interstitial H in amorphous InGaZnO₄ (cooling rate of 3 × 10¹² K/s), mean over sites by HSE06 (remark: a learned potential made the glass; not checked against measurements; the RPA puts such levels lower in energy; some of its traps are shallow in r2SCAN, and may ionise in a larger cell) => (+1/−1) charge transition level below the CBM -0.78 eV, +1/-1 defect level depth below the conduction band edge (positive = below E_C), after any hop to a lower-energy site in each charge state -0.77 eV